Computed values

At the DD-RSH-CAM level, C substituting for F (CF) in calcium fluoride (Fm-3m, No. 225) shows a C–F nearest-neighbour bond length for charge +1 of 1.42 Å, a C displacement from the ideal lattice site, charge state +1 of 0.35 Å, a C–Ca nearest-neighbour bond length for charge -1 of 2.37 Å, a C displacement from the ideal lattice site, charge state -1 of 0.00 Å, a C–Ca nearest-neighbour bond length for charge -2 of 2.27 Å and a C displacement from the ideal lattice site, charge state -2 of 0.00 Å.
According to DD-RSH-CAM, C on Al's site in alpha-AlF3 (R-3c) has a C–F nearest-neighbour bond length for charge -5 of 1.58 Å and a C displacement from the ideal lattice site, charge state -5 of 1.88 Å.